Simulation summary

With r2SCAN+rVV10, we obtain for a surface W atom (bonded to 10 W, and to N of the adsorbate; level with the adsorbate-free surface's top heavy atom) beside intact adsorbed trisilylamine on pristine W(110) (at a coverage of 0.88/nm²) (remark: partly dissociated, with a bond stretched by over 18%; at best metastable, as a reacted form is lower) a shortest W–W bond length of 2.68 Å, an upper end of the W–W bond-length range of 3.14 Å and a tungsten–nitrogen bond distance to the adsorbate of 2.26 Å.